Simulation summary

Pb2ZrTiO6 (R3m), Cd on Zr's site by DFT-r2SCAN (remark: this charge state isn't settled) → shortest Cd–O bond length, q = +2 2.11 Å, Cd dopant offset from the lattice site at q = +2 0.19 Å, shortest Cd–O bond length, q = -2 2.15 Å, Cd dopant offset from the lattice site at q = -2 0.11 Å
ZrSiO4 (I4_1/amd, #141), cadmium substituting for zirconium by DD-RSH-CAM (remark: this charge state isn't settled) → shortest Cd–O bond length, q = -2 2.25 Å, Cd dopant offset from the lattice site at q = -2 0.00 Å
alpha-quartz GeO2 (P3_121, #152), cadmium substituting for germanium by DFT-r2SCAN → shortest Cd–O bond length, q = +4 2.16 Å, Cd dopant offset from the lattice site at q = +4 2.37 Å, shortest Cd–O bond length, q = +3 2.05 Å, Cd dopant offset from the lattice site at q = +3 2.21 Å, shortest Cd–O bond length, q = +2 2.02 Å, Cd dopant offset from the lattice site at q = +2 2.07 Å